Formula; Symmetry; System; Method; Remark; Unpaired electrons (charge +2); Unpaired electrons (charge +1); Unpaired electrons (charge 0)
Au2Se3O10; Cmc21; copper interstitial (Cu_i); r²SCAN+rVV10 with HSE06 band edges; further charges may be stable; 1; 0.00; 1